First-principles data

compound  symmetry  system  functional  remark  barrier to splitting gaseous N2 in r2SCAN [eV]
Tm2Ru2Sn  C2/c  (11-1) surface  r2SCAN  on (11−1), with the saddle 0.79 eV below the gas  0.00
(10-10)-oriented C2TiW surface  #194  -  r2SCAN  on (10−10), with the saddle 0.88 eV below the gas  0.00
Y12RuGe8Si3  Amm2  (001) surface  r2SCAN  on the second side of (001), with the saddle 1.00 eV below the gas  0.00
TaWB2  C2/m  (21-1) surface  r2SCAN  on (21−1), next to Ta  0.49
La6NiCu2Ge3  P21/m  (001) surface  r2SCAN  on (001), with the saddle 1.57 eV below the gas  0.00
(001)-oriented Si2ThY surface  #15  -  r2SCAN  on (001)  0.00
ScTiCo2Si2  P21/c  (011) surface  r2SCAN  on (011), with the saddle 0.42 eV below the gas  0.00